{"compound": "Cd7MgO8", "space_group": "P3m1, trigonal", "system": "Mg-site Ni (Ni_Mg)", "method": "the study of a defect in HSE06 (with r²SCAN's lattice and size correction)", "depth of the defect donor level from the conduction band edge (HSE06 hybrid functional) [eV]": 0.34, "HSE06 depth of the defect's deepest level from the nearer band edge [eV]": 0.34}
{"compound": "Th4Si3S", "space_group": "I4/mmm, tetragonal", "method": "r²SCAN+rVV10", "K0 [GPa]": 99}
{"compound": "Sr4NaB3N6", "space_group": "Im-3m, cubic", "method": "r²SCAN", "K0 [GPa]": 79}
{"compound": "Co2AlB2", "space_group": "Cmmm", "system": "(111) surface", "method": "r²SCAN", "remark": "on (111), N next to Al, H to B and Co", "r2SCAN dissociative adsorption energy of NH3 (adjacent fragments) [eV]": -0.28}
{"compound": "Zn4Ti", "space_group": "R-3m, rhombohedral", "method": "r²SCAN", "net spin moment [μB/atom]": 0.0}
{"compound": "Ta2Tb2C3", "space_group": "R-3m, rhombohedral", "method": "r²SCAN", "remark": "4f moments left out", "net spin moment [μB/atom]": 0.0}
{"compound": "SrLiSb", "space_group": "Pnma, orthorhombic", "method": "r²SCAN", "G-modulus [GPa]": 28, "elastic modulus [GPa]": 66}
{"compound": "Pt2Ca2Ge", "space_group": "C2/c, monoclinic", "method": "r²SCAN", "cell volume per atom [Å³/atom]": 21}